Simulation summary

- hydroxylated (101) face of α-cristobalite SiO$_{2}$ with 4.9 OH nm⁻² present as single silanols, band of the Si-O stretch of OH bonded to Si (mixed with the motion of the slab's own bonds; one mode per cell) at the reacting site before the step O-MoCl4* + H2S → O-MoCl3(SH)* + HCl (earlier: MoCl5 binds at O-H and loses Cl as HCl), 1.6 nm² per periodic cell: r2SCAN+rVV10 mean bond length ⟨r⟩ of the stretching bonds 1.629 Å, longitudinal Cartesian force constant between the bonded atoms 26.4 eV/Å², portion of the band attributable to the stated motion 67 %